Calculated properties

| compound | case | method | length of the new Ti-Cl bond in the product [Å] |
|---|---|---|---|
| fluorinated anatase TiO$_{2}$(001) with 4.7 terminal F per nm² | etch step *TiF + HCl(g) → *TiF-Cl + H (on 1 O) (HCl splitting its H-Cl bond), 1.28 nm² surface cell | r²SCAN+rVV10 | 2.24 |